Crystal & Symmetry & Functional & Volume per atom [Å³/atom] \\
\hline
trigonal Mg$_2$AsI & P3m1 & PW91 & 27.9 \\